Calculated properties

Sr2IrRuFe2Pb4 in C222; HSEsol; density of states within about 0.2 eV of the Fermi level: 0.301 states/eV per atom; spin polarisation near the Fermi level: 42.29 %; largest spin moment on one atom: 3.298 μB
Hf2TiSe3Te3 in P3m1; r2SCAN+D3(BJ); density of states within about 0.2 eV of the Fermi level: 0.224 states/eV per atom
PtAu2 in I4/mmm; SCAN; density of states within about 0.2 eV of the Fermi level: 0.383 states/eV per atom; mean Fermi velocity: 8.997 10⁵ m/s
TiRh2Al3 in P4/mmm; vdW-DF-cx; density of states within about 0.2 eV of the Fermi level: 0.425 states/eV per atom
Li3Ga in Fm-3m, -3.6% biaxial strain in the (110) plane; MS2; density of states within about 0.2 eV of the Fermi level: 0.374 states/eV per atom; mean Fermi velocity: 8.359 10⁵ m/s; energy relative to the unstrained cell: 10.48 meV/atom; mean in-plane stress, positive in tension: -3.065 GPa
Ti3S2Se2Te2 in P3m1; rVV10; density of states within about 0.2 eV of the Fermi level: 0.427 states/eV per atom; shear modulus (Hill average): 20.47 GPa; Young's modulus (Hill average): 51.60 GPa; elastic constant C11: 97.70 GPa; elastic constant C12: 27.11 GPa; elastic constant C13: 14.68 GPa
Ti6Sn2O in Fm-3m; PBEsol; density of states within about 0.2 eV of the Fermi level: 1.237 states/eV per atom
MgTiRuIr in F-43m, +1% biaxial strain in the (111) plane; LDA+SOC; density of states within about 0.2 eV of the Fermi level: 0.736 states/eV per atom; mean Fermi velocity: 4.063 10⁵ m/s